Calculated properties

Compound; Space group; Theory; Unscreened intraband plasma energy [eV]; Lowest principal unscreened plasma frequency [eV]; Quasi-static Q_LSPR (−ε_1/ε_2) at 633 nm; Solar absorptance of an opaque sample [%]; Visible light transmission (VLT) through a 10 nm film [%]; Width of the hyperbolic frequency range [eV]
intermetallic Co5Pt; Cmmm; DFT (r2SCAN); 6.52; 6.42; 0.46; 29; 19; 0.00